transition-state theory on r²SCAN+rVV10 predicts that H2O adsorbed on a full inhibitor layer of octylphosphonic acid (bound by OctPO3H2 + OH* → PC8H17O3* + H* + H2O; 5.0 per nm²) on amorphous HfO2 with 6.7 OH per nm² (1.19 nm² cell, gas at 10 Pa) (remark: this method missed its lab check on layers' densities and losses; one patch of a glass that a learned potential made) has a log10 of the equilibrium fractional coverage by the intact molecule, ignoring reactions (250 °C) of -9.8.
transition-state theory on r²SCAN+rVV10 predicts that the reaction HfCp(OMe)3 → Hf(C5H5)(OMe)2* + OMe* (HfCp(OMe)3 = (cyclopentadienyl)trimethoxohafnium) on native-oxide model for ruthenium consisting of a disordered RuO2 layer on Ru(0001) with 3.8 OH per square nanometre (10 Pa gas pressure, 1.57 nm² cell) (remark: this method missed its lab check on sticking probabilities; includes a change of the surface's moments; includes a rearrangement of the surface; one patch of a glass that a learned potential made; the product can fall back, so it assumes a further step that takes 1 s; the saddle may be that of another motion; with estimated vibrations) has a log10 of the net rate per site in s⁻¹, ignoring competing reactions (150 °C) of -12.7, a log10 of the net rate per site in s⁻¹, ignoring competing reactions (250 °C) of -10.4, a log10 of the net rate per site in s⁻¹, ignoring competing reactions (350 °C) of -8.8 and a log10 of the net rate per site in s⁻¹, ignoring competing reactions (450 °C) of -9.1.
r²SCAN+rVV10 predicts that tetrakis(dimethylamido)hafnium adsorbed on a full inhibitor layer of butyltrihydroxysilane (bound by Si(nBu)(OH)3 → SiC4H11O3* + ½ H2; 5.4 per nm²) on W(110) (clean surface) (1.48 nm² supercell) has a shortest distance from the molecule's H to an inhibitor's H of 2.19 Å, a height of the precursor's Hf above the undisturbed layer's top heavy atom of 3.0 Å and a net Bader charge of the adsorbed molecule of 0.01 e.
transition-state theory on r²SCAN+rVV10 gives the reaction O-[C6H11]* + Hf(NMe2)4 → O-Hf(NMe2)3* + [C6H11]NMe2 (Hf(NMe2)4 = tetrakis(dimethylamido)hafnium) at a full inhibitor layer of 3-hexyne (bound by hexyne + H* → C6H11*; 3.1 per nm²), less one molecule per cell, on TiN(111) with a full monolayer of O at the next-layer N lattice sites and 1/3 ML H bonded to O (10 Pa gas pressure, 1.62 nm² cell) (remark: not checked against measurements; a surface atom is drawn up, over an unknown barrier; from a constrained structure, not a true saddle; other bonds change too; the final products' energy is unknown; with estimated vibrations) a log10 of the net rate per site in s⁻¹, ignoring competing reactions (150 °C) of -39.0, a log10 of the net rate per site in s⁻¹, ignoring competing reactions (250 °C) of -32.6 and a log10 of the net rate per site in s⁻¹, ignoring competing reactions (350 °C) of -28.2.
rev-vdW-DF2//r²SCAN+rVV10 gives the reaction Ru(EtCp)2 → C14H17Ru* + H* (by C-H scission; Ru(EtCp)2 = bis(ethylcyclopentadienyl)ruthenium) at a full inhibitor layer of (dimethylamino)trimethylsilane (bound by SiMe3(NMe2) → SiC5H14N* + ½ H2; 1.9 per nm²), less one molecule per cell, on Cu(110) (clean surface) (1.08 nm² supercell) (remark: not checked against measurements) a transition-state energy (relative to the separated reactants) of 0.16 eV, an activation barrier (from the adsorbed state) of 1.23 eV, a shift of the transition-state energy by the inhibitor (inhibited less uninhibited surface, each at its best site) of 0.10 eV and a reaction energy (from the separated reactants to the adsorbed products) of -0.85 eV.
rev-vdW-DF2//r²SCAN+rVV10 gives the reaction Mn(EtCp)2 → C14H17Mn* + H* (by C-H scission; Mn(EtCp)2 = bis(ethylcyclopentadienyl)manganese) on Ru(0001) (clean surface) (1.01 nm² supercell) (remark: not checked against measurements; other bonds change too; the gas's spin state is unsure) a reaction energy (from the separated reactants to the adsorbed products, with the surface annealed) of -4.85 eV.
rev-vdW-DF2//r²SCAN+rVV10 predicts that Mo(CO)6 adsorbed on a full inhibitor layer of diethyl sulfide (bound by Et2S → C2H5S* + C2H5*; 2.6 per nm²), less one molecule per cell, on bare Mo(110) (1.54 nm² cell) (remark: not checked against measurements; the adsorbed molecule has taken so much charge that it has all but reacted; the inhibitors move aside, over an unknown barrier; the reference layer relaxed to a lower form) has a molecular adsorption energy (negative if bound) of -3.54 eV.
r²SCAN+rVV10 predicts that the reaction Ge-H* + MoOCl4 → Ge-Cl* + MoHOCl3 on Si0.5Ge0.5(100)-(2×1), with one H on each dimer atom (1.22 nm² cell) (remark: one random arrangement of the alloy) has a Ge-Cl distance at the transition state (a bond that the reaction forms) of 2.41 Å, a Mo-H distance at the transition state (a bond that the reaction forms) of 1.78 Å, a Ge-H distance at the transition state (a bond that the reaction breaks) of 1.90 Å and a lower bound on the transition state's imaginary frequency of 60 cm-1.
transition-state theory on optB88-vdW//r²SCAN+rVV10 gives the reaction Ru(EtCp)2 → C14H17Ru* + H* (by C-H scission, and then H2O leaves to the gas; Ru(EtCp)2 = bis(ethylcyclopentadienyl)ruthenium) at a full inhibitor layer of (dimethylamino)trimethylsilane (bound by SiMe3(NMe2) + H* → SiC3H9* + C2H7N; 2.7 per nm²) on amorphous MoO3 with 4.1 OH per nm² (a model of molybdenum's native oxide) (1.46 nm² cell, gas at 10 Pa) (remark: not checked against measurements; from a constrained structure, not a true saddle; its electronic state is in doubt; one patch of a glass that a learned potential made; with estimated vibrations) a Arrhenius activation energy of the reaction from the adsorbed state (250 °C) of 1.90 eV and a log10 of the rate constant of the reaction from the adsorbed state in s⁻¹ (250 °C) of -4.7.
transition-state theory on HSE06-D3(BJ)//r²SCAN+rVV10 predicts that the reaction C8H18O3P* + H2 → OctPO3H2 + H* at a full inhibitor layer of octylphosphonic acid (bound by OctPO3H2 + NH2* → PC8H18O3* + NH3; 4.3 per nm²) on amorphous Si3N4 with 4.3 NH2 and 4.3 NH per nm² (1.16 nm² cell, gas at 10 Pa) (remark: r2SCAN+rVV10 missed its lab check on layers' densities and losses; its edge-sharing tetrahedra may be unusually reactive; one patch of a glass that a learned potential made; the slab has a lower form) has a log10 of the net rate per site in s⁻¹, ignoring competing reactions (150 °C) of -29.0, a log10 of the net rate per site in s⁻¹, ignoring competing reactions (250 °C) of -22.8, a log10 of the net rate per site in s⁻¹, ignoring competing reactions (350 °C) of -18.6 and a log10 of the net rate per site in s⁻¹, ignoring competing reactions (450 °C) of -15.6.
r²SCAN+rVV10 gives the reaction Ru(C5H5)(C5H4)* + H2 → RuH(C5H4)* + CpH on wurtzite CoO(0001) with 5.7 bridging OH per nm² (a model of cobalt's native oxide), carrying the product of RuCp2 → C10H9Ru* + H* (by C-H scission, and then H2O leaves to the gas, taking the surface's OH with it) (1.40 nm² cell) (remark: the precursor's own reaction is doubtful) a length of the new Ru-H bond in the product of 1.65 Å.
rev-vdW-DF2//r²SCAN+rVV10 predicts that HfCl4 adsorbed on a full inhibitor layer of pyridine (bound by pyridine → C5H4N* + ½ H2; 5.2 per nm²), less one molecule per cell, on bare cubic TaN(100), distorted (1.54 nm² supercell) (remark: not checked against measurements; its electronic state is in doubt; the ideal slab's distortion is peculiar to this cell) has a molecular adsorption energy (negative if bound) of -1.75 eV.
HSE06-D3(BJ)//r²SCAN+rVV10 predicts that the reaction Zr(NMe2)4 → Zr(NMe2)3* + NMe2* (Zr(NMe2)4 = tetrakis(dimethylamido)zirconium) at a full inhibitor layer of aniline (bound by aniline + OH* → C6H6N* + H2O; 2.3 per nm²), less one molecule per cell, on hydroxylated monoclinic ZrO2(-111) with 4.5 bridging OH nm⁻² (1.33 nm² supercell) (remark: not checked against measurements) has a transition-state energy (relative to the separated reactants) of -1.80 eV, an activation barrier (from the adsorbed state) of 0.52 eV and a shift of the transition-state energy by the inhibitor (inhibited less uninhibited surface, each at its best site) of 0.15 eV.
transition-state theory on r²SCAN+rVV10 gives the reaction O-[C10H23Si]* + Hf(NMe2)4 → O-Hf(NMe2)3* + [C10H23Si]NMe2 (Hf(NMe2)4 = tetrakis(dimethylamido)hafnium) at a full inhibitor layer of (dimethylamino)dimethyl(octyl)silane (bound by SiMe2(nOct)(NMe2) + H* → SiC10H23* + C2H7N; 2.8 per nm²), less one molecule per cell, on amorphous SiO2 film surface with an areal OH density of 4.1/nm² (10 Pa gas pressure, 1.45 nm² cell) (remark: not checked against measurements; a higher saddle may lie on the way; an unconfirmed saddle; one patch of a glass that a learned potential made; the reference layer relaxed to a lower form; the slab has a lower form; with estimated vibrations) a log10 of the prefactor of the reaction from the adsorbed state in s⁻¹ (250 °C) of 8.9 and a log10 of the rate constant of the reaction from the adsorbed state in s⁻¹ (250 °C) of -14.5.
transition-state theory on r²SCAN+rVV10 gives the reaction C11H19O2* + H2 → Hthd + H* at a full inhibitor layer of 2,2,6,6-tetramethyl-3,5-heptanedione (enol) (bound by Hthd + OH* → C11H19O2* + H2O; 1.8 per nm²) on amorphous Al2O3 film surface with an areal OH density of 7.2/nm² (10 Pa gas pressure, 1.11 nm² cell) (remark: this method missed its lab check on layers' densities and losses; a higher saddle may lie on the way; crowded by its periodic images; one patch of a glass that a learned potential made; the slab has a lower form) a log10 of the net rate per site in s⁻¹, ignoring competing reactions (150 °C) of -21.5, a log10 of the net rate per site in s⁻¹, ignoring competing reactions (250 °C) of -16.1, a log10 of the net rate per site in s⁻¹, ignoring competing reactions (350 °C) of -12.9 and a log10 of the net rate per site in s⁻¹, ignoring competing reactions (450 °C) of -10.7.
transition-state theory on rev-vdW-DF2//r²SCAN+rVV10 (no better than guessing on published processes) predicts that the initial uptake of bis(cyclopentadienyl)ruthenium with no inhibitor on O(0.5 ML, 3-fold hollow, 2×1)/Mo(110) versus a-SiO2 with 4.1 OH/nm² (precursor supplied at 10 Pa) (remark: this method missed its lab check on sticking probabilities; first steps on ideal surfaces, not a film's selectivity; one patch of a glass that a learned potential made; the limits are for a further step that takes 1 s or no time; the slab has a lower form; this approach missed its lab check on selectivity; uptake on O-covered Mo may be too high) has a lower limit of log10 of the uptake rate on O-covered Mo over that on SiO2 (150 °C) of 13.4, a lower limit of log10 of the uptake rate on O-covered Mo over that on SiO2 (250 °C) of 10.0, a lower limit of log10 of the uptake rate on O-covered Mo over that on SiO2 (350 °C) of 7.7, a upper limit of log10 of the uptake rate on O-covered Mo over that on SiO2 (150 °C) of 15.0, a upper limit of log10 of the uptake rate on O-covered Mo over that on SiO2 (250 °C) of 11.3 and a upper limit of log10 of the uptake rate on O-covered Mo over that on SiO2 (350 °C) of 8.8.
r²SCAN+rVV10 predicts that the reaction Hf(NMe2)4 → Hf(NMe2)3* + NMe2* (Hf(NMe2)4 = tetrakis(dimethylamido)hafnium) at a full inhibitor layer of butanethiol (bound by BuSH → C4H9S* + H*; 3.6 per nm²) on clean (111) face of CoSi2 exposing a Si-Co-Si triple layer (1.10 nm² supercell) (remark: not checked against measurements; a surface atom is drawn up, over an unknown barrier; from a constrained structure, not a true saddle) has a transition-state energy (relative to the separated reactants) of 4.35 eV, an activation barrier (from the adsorbed state) of 5.20 eV and a shift of the transition-state energy by the inhibitor (inhibited less uninhibited surface, each at its best site) of 7.66 eV.
transition-state theory on r²SCAN+rVV10 gives the reaction O-H* + MoCl5 → O-MoCl4* + HCl at a full inhibitor layer of trimethoxy(propyl)silane (bound by Si(nPr)(OMe)3 + H* → SiC5H13O2* + CH4O; 1.6 per nm²), less one molecule per cell, on amorphous Ta2O5 film surface with an areal OH density of 4.7/nm² (10 Pa gas pressure, 1.27 nm² cell) (remark: not checked against measurements; one patch of a glass that a learned potential made; the slab has a lower form; with estimated vibrations) a Arrhenius activation energy of the reaction from the adsorbed state (400 °C) of 0.50 eV, a log10 of the prefactor of the reaction from the adsorbed state in s⁻¹ (400 °C) of 13.2, a log10 of the rate constant of the reaction from the adsorbed state in s⁻¹ (400 °C) of 9.5, a log10 of the reverse rate constant in s⁻¹ (400 °C) of 9.4 and a log10 of the reaction probability per collision (400 °C) of 0.0.
r²SCAN+rVV10 gives the reaction MoO2Cl2 → MoO2Cl* + Cl* at a full inhibitor layer of acetic acid (bound by AcOH → C2H3O2* + ½ H2; 7.2 per nm²), less one molecule per cell, on Pt(111) (clean surface) (1.67 nm² supercell) (remark: not checked against measurements; includes a rearrangement of the surface; the inhibitors move aside, over an unknown barrier) a reaction energy (from the separated reactants to the adsorbed products) of -0.85 eV.